Computed values

According to r²SCAN, tetragonal La₂Ni₄GeP₃ (space group No. 99) has a field gradient Vzz (Ge) of 11.9 ×10²¹ V/m², a field gradient's asymmetry (Ge) of 0.00, a quadrupole coupling size (Ge) of 56.4 MHz and a highest NQR line (Ge) of 9.41 MHz.
According to r2SCAN+rVV10, tetragonal AgTe₂Se (space group No. 139) has a field gradient Vzz (Ag) of 1.36 ×10²¹ V/m², a field gradient's asymmetry (Ag) of 0.00, a field gradient Vzz (Te) of -39.9 ×10²¹ V/m², a field gradient's asymmetry (Te) of 0.25, a field gradient Vzz (Se) of -33.2 ×10²¹ V/m² and a field gradient's asymmetry (Se) of 0.00.
According to r²SCAN, orthorhombic Ti₆SiN₄ (space group No. 63) has a field gradient Vzz (Si) of 1.45 ×10²¹ V/m² and a field gradient's asymmetry (Si) of 0.60.
According to r²SCAN, orthorhombic EuThF₆ (space group No. 67) has a field gradient Vzz (Eu) of 6.87 ×10²¹ V/m², a field gradient's asymmetry (Eu) of 0.46, a quadrupole coupling size (Eu) of 150 MHz, a highest NQR line (Eu) of 43.3 MHz, a field gradient Vzz (Th) of 17.7 ×10²¹ V/m² and a field gradient's asymmetry (Th) of 0.37.